[DFT-PBEsol] Mo, (111) facet, 7.2 Å slab: computed Eg = 0.00 eV [lab value: bulk Mo (Im-3m): band gap = 0 eV (a metal, no gap)]
[PBEsol+D3] MgCd4Se5 (space group R3m), (11-20) facet, 8.7 Å slab: valence band maximum below the vacuum level = 5.82 eV
[PET-OMat-S (machine-learned potential)] CoAl (space group R-3m), (10-10) surface, 5.4 Å film: surface energy γ = 1.72 J/m2
[hybrid DFT (HSE06)] Al2PSb (space group R3m), (11-20) surface, 4.1 Å film: computed Eg = 2.55 eV
[SCAN] InGaS2, isolated sheet (remark: doubtful: it includes the strain energy of another functional's geometry): alloy formation energy referenced to the corresponding InS and GaS sheets = 9.125 meV/atom
[DFT-PBEsol] MgAg6Cl8 (space group Fm-3m), neutral V_{Cl} (6-fold site), calculated in a cell of 30 atoms: mean outward relaxation of the nearest neighbours around the defect = -0.692 Å, maximum host-atom displacement = 0.920 Å
[PET-OMAD-S (machine-learned potential)] ScAlSb2 (space group R3m) (remark: without LO-TO splitting): highest phonon wavenumber at q = 0 (without LO–TO splitting) = 298 cm-1
[DFT (r2SCAN)] SnGeSSe (space group R3m): lattice parameter along the a axis = 3.981 Å, lattice constant c = 21.55 Å, crystallographic density Dx = 5.093 g cm⁻³, mean nearest-neighbour distance = 2.675 Å, minimum interatomic distance = 2.654 Å